DFT results

Compound; Symmetry; System; Method; Result
rock-salt cadmium monosulfide; -; +1% equibiaxial strain in (110), other strain components zero; DFT-LDA; "E_strain 2.285 meV per atom; average in-plane normal stress (+ tensile, − compressive) 1.851 GPa"
orthorhombic GeSiO4; Cmmm; +3% shear deformation between [001] and [100]; LAK; "E_strain 5.799 meV per atom; stress in shear 7.115 GPa"